formula, space group, functional, result
LaMg4Ni2, No. 65, DFT-r2SCAN, resistivity times mean free path along worst axis 15.0 ×10⁻¹⁶ Ω m²
Mg3PdIn2, Cmmm, DFT-r2SCAN, resistivity times mean free path along worst axis 14.9 ×10⁻¹⁶ Ω m²
KBaHg6, No. 187, DFT-r2SCAN, resistivity times mean free path along worst axis 23.0 ×10⁻¹⁶ Ω m²
Ca2RhPdN, P4/mmm, DFT-r2SCAN, resistivity times mean free path along worst axis 33.2 ×10⁻¹⁶ Ω m²
CaLa3Al8, No. 156, DFT-r2SCAN, resistivity times mean free path along worst axis 23.8 ×10⁻¹⁶ Ω m²
TlBa2CuO5 (Tl-1201), -, DFT-r2SCAN, resistivity times mean free path along worst axis 162 ×10⁻¹⁶ Ω m²; spin polarisation of current -42 %
Zr2Ti2GaC3, No. 194, DFT-r2SCAN, resistivity times mean free path along worst axis 79.1 ×10⁻¹⁶ Ω m²
Ta5VSn2, P-4m2, DFT-r2SCAN, resistivity times mean free path along worst axis 20.8 ×10⁻¹⁶ Ω m²